Calculations on Cs2Al2P2S (C2/m) with PBEsol+D3(BJ) yield a volume per atom of 25.8 A^3/atom.
With DFT (r2SCAN), we obtain for Sr3Ca3CoCu2Al3 (Cm) a volume per atom of 30.9 A^3/atom.